Computed values

compound  space group  case  functional  remark  result
titanium disilicide (TiSi₂)  Fddd  (1 3 1) slab, outer planes as cut: TiSi2/TiSi2/TiSi2/TiSi2 at depths of 0.0/0.6/2.3/2.9 Å, axes: 4.8 × 8.3 × 8.5 Å  optB88-vdW//rev-vdW-DF2  not checked against measurements; in this method the crystal is unstable against its neighbouring phases  surface energy γ 1.81 J m⁻²
the reaction CH2CCHC(CH2)OH* → CH2CCHC(CH2)O* + H* on Si-terminated PtSi(011) (axes b < a < c)  -  -  r2SCAN+rVV10//rev-vdW-DF2  not checked against measurements  reaction energy E_rxn, non-interacting separate adsorbates -0.88 eV
Si₃N₄ (amorphous, 4.3 NH₂ + 4.3 NH per nm²)  -  F atom (bonded to Si of the surface) of reacted MoF6 (split into F5Mo (on N) and F (on Si)), adsorbate coverage of 0.86 per nm²  r2SCAN+rVV10  one small patch, and a learned potential made the glass; the surface is metastable, as it has a lower form; other products may be lower  F–Si bond length to the surface 1.60 Å; height above the topmost non-hydrogen atom of the adsorbate-free surface -0.1 Å
stack of Al2O3 on Ga-terminated GaSb(001)  -  interface 2, the lower cation-terminated (001) face of GaSb against Al2O3  r2SCAN  one small model of the interface; the same calculation in HSE06 missed its lab check  VBO (VBM of GaSb minus VBM of amorphous Al₂O₃) 3.19 eV; conduction band offset, E_C(a-Al₂O₃) − E_C(GaSb) 0.98 eV
gas-phase dissociative electron attachment e⁻ + AlHMe → AlH + CH3⁻  -  -  r2SCAN-D4//ωB97X-D3(BJ)  not checked against measurements  0 K thermochemical threshold energy 2.23 eV
a-In–Ga–Zn–O with cation ratio In:Ga:Zn = 3:1:2  -  In atom (bonded to 6 O at 2.07 to 2.52 Å), defect-free, melt-quenched sample 4  r2SCAN  such values missed their lab check, which had only other elements; a learned potential made the glass  ¹¹⁵In quadrupolar coupling constant C_Q -246 MHz; asymmetry parameter η of the electric field gradient tensor 0.48
amorphous Al2O3 with 7.2 OH per nm²  -  reaction O-H* + Ru(tmm)(CO)3 → O-Ru(CO)3(tmm·H)* (Ru(tmm)(CO)3 = tricarbonyl(trimethylenemethane)ruthenium) at a full inhibitor layer of ethanol (bound by EtOH + OH* → C2H5O* + H2O; 5.4 per nm²), less one molecule per cell,, 1.11 nm² cell, gas at 10 Pa  transition-state theory on ωB97M-V//r2SCAN+rVV10  not checked against measurements; one patch of a glass that a learned potential made; the product can fall back, so it assumes a further step that takes 1 s; the slab has a lower form; with estimated vibrations  lg(r_net / s⁻¹) per site, competing pathways excluded, T = 150 °C -33.8; lg(r_net / s⁻¹) per site, competing pathways excluded, T = 250 °C -30.1; lg(r_net / s⁻¹) per site, competing pathways excluded, T = 350 °C -27.5
short-circuited SrMoO₃/PbTiO₃/SrMoO₃ (001) capacitor with a tetragonal P4mm film and SrO-terminated electrodes  -  17 cation layers, TiO₂-terminated, cubic perovskite SrMoO₃ strained to match the film, abrupt interfaces, single domain  r2SCAN+rVV10  the same calculation in HSE06 missed its lab check; sensitive to the k-mesh; carriers spilled into the film in r2SCAN+rVV10, so barriers and fields reflect a pinned band edge, not the interface  electron barrier Φ_e at the interface with negative bound polarization charge 0.56 eV; n-type SBH (polarization into the interface) -0.56 eV; p-type Schottky barrier with polarisation pointing away from the interface 1.39 eV; Φ_p (P pointing toward the interface) 2.52 eV